First-principles data

According to PBEsol ΔSCF on r2SCAN+rVV10 geometries, a surface Hf atom (bonded to 4 O and 2 F, and to F of the adsorbate; 1.0 Å below the adsorbate-free surface's top heavy atom) beside intact adsorbed ClF3 on fluorinated monoclinic HfO2(001), with 7.6 bridging F per nm² (coverage 0.95 per nm²) (remark: its lab check passed, but had no case like this; one of several forms of this termination; the surface is metastable, as it has a lower form; at best metastable, as a reacted form is lower; less sure for a transition metal in a compound) has a Hf 4f7/2 binding energy shift relative to the substrate peak of 0.22 eV.

At the PBEsol + defect scattering theory level, interstitial O in Ni2Al3 [P-3m1] (having pushed one Ni off its site) (remark: not checked against measurements; less reliable, as a host atom has left its site) shows an isotropic average of the dilute-limit defect resistivity per at.% of 29.3 μΩ cm per at.%.

At the RPBE//rev-vdW-DF2 level, the surface reaction Rh(MeNC(Me)NMe)(CO)2(a) → Rh(CH3NC(CH3)NCH2)(CO)2(a) + H(a) on Rh(111) with a preadsorbed CH3 density of 6.4 nm⁻² (1.57 nm² cell, Me-amd: N,N'-dimethylacetamidinate) (remark: any barrier to entering the layer is left out) shows an E_TS − E(gas-phase reactant) of 1.43 eV.

According to BEEF-vdW on rev-vdW-DF2 geometries, an ordered monolayer of C6H6O (R-OH → RO* + H*, R = phenyl, H* on a surface anion) on bare MgO(100) (remark: not checked against measurements; a small difference, which magnifies errors; at one density or more, protons moved, so the layer isn't quite the equation's product) has a differential reaction energy per molecule from 3.25 to 3.79 molecules/nm² (negative = favorable) of -0.4 eV and a differential reaction energy per molecule from 3.79 to 4.55 molecules/nm² (negative = favorable) of -0.5 eV.

At the DD-r2SCAN level, the (Sn_{Si}–S_{O}) defect complex in α-quartz SiO2 (N↑ − N↓ equivalent to 1 μB at q = +3 and 0 μB at q = +2, higher-lying local minimum at q = +2) (remark: it has rearranged away from the named sites; one charge is never the lowest (negative U); an unsure charge correction) shows a mass-weighted atomic displacement between the relaxed +3 and +2 charge states of 5.25 amu^½ Å and a maximum atomic displacement between charge states +3 and +2 of 0.33 Å.

At the ωB97M-V/SMD//B3LYP-D4 level, the aqueous cleavage of the Hf-O bond of HfF3-OSi(OH)3 (a cluster model of a silicate of Hf) by F⁻ (3 further explicit waters, etchant at 1 mol/L, a path on which the metal first binds the new group) (remark: this method missed its lab check; the metal has fewer neighbors than in many solids, so may react far more easily than its film; the metal may hold too few waters; ωB97M-V's barriers on metals are below measured ones; forms with a further bridge, which can be much lower, were left out) shows a Gibbs energy of activation at 25 °C taken as the largest increase from the reactants or any preceding minimum of 52.8 kJ mol⁻¹ and a base-10 logarithm of the per-bond Eyring rate in s⁻¹ at 25 °C and an etchant concentration of 1 mol L⁻¹ of 3.5.

At the HISS level, a N_{i} center in monoclinic ZrO2 (N↑ − N↓ equivalent to 0 μB at q = +5 and 1 μB at q = +4, higher-lying local minimum at q = +5) (remark: a lower electronic state was found; one charge is never the lowest (negative U); an unsure charge correction; such values missed their lab check) shows a vertical photoluminescence energy for electron capture at charge +5 of 3.76 eV.

At the r2SCAN level, (V_O + H) near the interface of amorphous SiO2 with overlying monoclinic HfO2(001) (5.9 Å inside the m-HfO2 layer, measured from interface 1) (remark: one site in one model; the passivant doesn't stay bonded at the defect; its depth differs with its charge; not checked against measurements) shows a binding energy of H relative to a free H atom (positive if bound), charge state +2 before and after binding of 1.30 eV and a binding energy (positive if bound) relative to a free H atom (Fermi level at the VBM of monoclinic HfO2) of 4.02 eV.

According to rev-vdW-DF2, the reaction CH3NH* → CH2NH* + H* on Al-terminated NiAl(100) (remark: the barrier may be too low, as DFT didn't follow the whole path) has a breaking C-H bond distance at the TS of 1.93 Å, an imaginary frequency of the transition state (magnitude, rigid slab) of 216 1/cm, a q_Bader(ads) at the TS of -0.93 e and a ZPVE correction to the forward barrier height of -0.16 eV.

At the HSE06 (partly with r2SCAN force constants) + T-matrix level, a Co_{In} center in bixbyite In2O3 [No. 206] (In site with S6 point symmetry, q = +1, N_unpaired = 1) (remark: not checked against measurements; the defect's scattering is probably a little low; a charged defect's resonance can depend on the cell's size; leaves out scattering by the defect's spin or reorientation; the change in the bonds probably reaches beyond the atoms calculated) shows a lowest frequency of resonant phonon scattering, identified from phase shifts, sharp or broad of 4.7 THz.

At the PBEsol ΔSCF on r2SCAN+rVV10 geometries level, a Ta atom (in C10H29N5Ta; bonded to 5 N, and to N of the surface) of reacted Ta(NMe2)5 (split into C8H23N4Ta (on N and Si), H (on N) and C2H6N (on Si)) on clean β-Si3N4(0001) slab (surface coverage 0.67 nm⁻²) (remark: its lab check passed, but had no case like this; the surface is metastable, as it has a lower form; its calibration, in a metal, may not carry over; other products may be lower; less sure for a transition metal in a compound) shows an E_B(Ta 4f7/2) (adsorbate-free surface E_vac = 0, calibrated to one experimental line) of 30.85 eV.

At the r2SCAN level, interstitial O at the Σ9 (114)[1-10] symmetric tilt grain boundary in bcc Mo (one O atom per 0.21 nm² of boundary, pulled along its normal at 0 K with the lateral lattice held, 36-site bicrystal 4.5 Å across at its narrowest with boundaries 14 Å apart, strain counted from the clean bicrystal's length) (remark: not fully relaxed) shows a largest void radius at 18% strain (measured to the nearest nucleus) of 2.8 Å and a largest lateral slip between neighbouring atoms at 18% strain of 2.2 Å.

According to r2SCAN+rVV10, a shorted capacitor of polar (Pca21) Hf0.5Zr0.5O2 (001) between Ta-ended TaN(111) electrodes (8 cation planes thick, ordered alloy, rock-salt TaN strained to fit the film, abrupt single-domain model, polarization counted from cubic fluorite, with 1/2 O added and 1/2 H added for each outermost cation at its top interface, polarized toward the top interface, at the interface that the polarization points toward) (remark: not checked against measurements; an electrode reconstructed) has a number of contacts from film H to electrode Ta, normalized by interface area of 6.3 per nm², a minimum d(H–Ta) across the interface (film H, electrode Ta) of 1.83 Å, an avg. contact length, film H to electrode Ta of 1.89 Å, a number of contacts from film O to electrode Ta, normalized by interface area of 13.9 per nm², a minimum d(O–Ta) across the interface (film O, electrode Ta) of 1.97 Å and an avg. contact length, film O to electrode Ta of 2.06 Å.

At the rev-vdW-DF2 level, the reaction HfNI2* → HfNI* + I* on Hf/N-terminated HfN(100) shows a breaking Hf-I bond distance at the TS of 3.66 Å, an imaginary frequency of the transition state (magnitude, rigid slab) of 23 1/cm, a q_Bader(ads) at the TS of -1.21 e and a ZPVE correction to the forward barrier height of -0.01 eV.

At the r2SCAN-D4//ωB97X-D3(BJ) level, the gas-phase ligand exchange Ta((CH3)3CN)(N(CH3)2)3 + AlH(CH3)2 → TaH((CH3)3CN)(N(CH3)2)2 + Al(N(CH3)2)(CH3)2 (remark: not checked against measurements) shows a ΔH of reaction at 298 K of -5.3 kJ mol⁻¹.

According to r2SCAN on r2SCAN+rVV10 geometries, a surface O atom (bonded to H and 2 Ga; 0.1 Å below the adsorbate-free surface's top heavy atom) beside reacted HCOOH (split into CHO2 (on Ga) and H (on O)) on clean β-Ga2O3(010) slab (surface coverage 0.73 nm⁻²) (remark: the surface is metastable, as it has a lower form; other products may be lower) has a net Bader charge of the oxygen atom in the ground state of -1.27 e and a Bader charge of O with the core hole (hole charge included) of -0.86 e.

According to LAK on r2SCAN geometries, an O atom (bonded to 2 Ga and 1 Zn; 3.61 Å from the defect) at an O vacancy with one H 2.3 Å away (charge -1; as H on metal; the missing O was bonded to 2 Ga and 1 Zn; the metals nearest to the vacant site are Zn at 1.2 Å, Ga at 1.7 Å, Ga at 2.5 Å, Ga at 3.0 Å and Ga at 3.1 Å) in amorphous Ga-Zn oxide (Ga:Zn = 2:1) (remark: such values missed their lab check; a learned potential made the glass; metals trap two of the electrons) has a C_Q(¹⁷O) of 4.75 MHz.

At the RPBE ΔSCF on r2SCAN+rVV10 geometries level, a Cl atom (bonded to In) of intact adsorbed InCl3 on adsorbate-free Ir (111) facet (surface coverage 0.98 nm⁻²) (remark: not checked against measurements; at best metastable, as a reacted form is lower; a charge-transfer final state, so the main line may lie higher) shows a ΔBE(Cl 2p3/2) vs. Cl bonded to In in InCl3(g) (adsorbate-free surface work function Φ added) of -2.63 eV.

According to r2SCAN, tantalum diffusion by exchange with a vacancy in HfC [No. 225] (Hf-site substitutional–vacancy pair, vacancy also on the Hf site) (remark: not checked against measurements) has an E_b(solute–vacancy), with E_b > 0 for attraction of 0.20 eV.

According to optB88-vdW//rev-vdW-DF2, the reaction Ru(CH2CHCHCH2)(CO)3* → Ru(CH2CHCHCH2)(CO)2* + CO* on Ru(0001) precovered with 7.5 NH per nm² (1.59 nm² cell) (remark: the same calculation in rev-vdW-DF2 missed its lab check on clean surfaces' barriers; the layer has a lower arrangement that the search missed) has an E_TS − E(gas-phase reactant) of -2.56 eV.

According to r2SCAN, a B_{O} center in sapphire (Al2O3) has a distance between B and its nearest neighbor O in the +5 charge state of 1.27 Å, a distance between B and its nearest neighbor O in the +4 charge state of 1.34 Å and a displacement of B from the lattice site in charge state +4 of 1.59 Å.

At the HSE06 level, N on O's site with added H near the interface of amorphous Al2O3 on amorphous InGaZnO4 (2.7 Å into the amorphous InGaZnO4 from interface 2) (remark: one site in one model; includes a wider rearrangement of the stack; the passivant doesn't stay bonded at the defect; an unsure charge correction; its depth differs with its charge; not checked against measurements) shows a binding energy of H relative to a free H atom (positive if bound), charge state +2 before and after binding of 3.61 eV.

According to ωB97M-V/SMD//B3LYP-D4, the aqueous cleavage of the Si-O bond of Si(OH)3-OSO2OH (a cluster model of SiO2 in sulfuric acid) by water (helped by NH3) (associative pathway, 3 additional explicit waters, etchant concentration 1 mol/L) (remark: this method missed its lab check) has a ΔG‡ component at 25 °C from the electronic energy in vacuum of 95.5 kJ mol⁻¹, an implicit-solvent correction to the activation free energy at 25 °C of -62.6 kJ mol⁻¹, a vibrational zero-point term in the activation Gibbs energy at T = 25 °C of -1.2 kJ mol⁻¹, a thermal enthalpy contribution to the Gibbs free energy of activation at 25 °C of -3.5 kJ mol⁻¹ and a −TΔS contribution to ΔG‡ at 25 °C of 5.8 kJ mol⁻¹.

At the HISS + one-dimensional multiphonon theory with HSE06 coupling level, a Mn_{Ti} center in rutile (TiO2) (total magnetization (μB): 4 for q = -1, 5 for q = -2) (remark: depends on the cell's size; the host also self-traps holes; from an extrapolated curve; other routes probably dominate; such values missed their lab check badly, and real capture can be far faster) shows a direct NMP hole capture cross section, 300 K, charge state -2 of 5.2e-23 cm².